Simulation summary

We ran r2SCAN on orthorhombic ZrBaO₃ (Imma) and found that its magnetic moment is 0.00 μB/atom.
We ran a test of r2SCAN+U's magnetic order (no splitting calculated) on cubic Cr₂MgO₄ (Fd3̄m) and found that its mean altermagnetic splitting in HSE06 is 0.000 eV.
We ran r2SCAN on Lu3BC (Pm-3m) and found that its density is 9.49 g/cm³, its energy above competing phases is 500 meV/atom, its cohesive energy is 5.38 eV/atom and its states at Fermi level is 0.05 per eV per atom.
We ran r2SCAN on hexagonal NiCoGe (P6₃/mmc) and found that its formation energy is -0.13 eV/atom.